First-principles data

| formula | functional | remark | ΔE of reaction with adsorbates at infinite separation [eV] |
|---|---|---|---|
| CH3C(CH3)NC(CH3)N* → CH3C(CH3)N* + CH3CN* on Co/Si-terminated CoSi(100) | r2SCAN+rVV10//rev-vdW-DF2 | not checked against measurements; the energy of spin polarization is rev-vdW-DF2's; the slab's lower magnetic state isn't used | -0.47 |